Computed values

| Formula | Space group | Theory | Result |
|---|---|---|---|
| KNa₂NbO₄ | I4̄2m | DFT-r2SCAN | density 3.14 g/cm³; energy above competing phases 16 meV/atom; cohesive energy 5.00 eV/atom |
| ordered Sr₁.₇₅Ca₁.₂₅Cd | P4mm | DFT-r2SCAN | density 3.23 g/cm³; cohesive energy 1.87 eV/atom |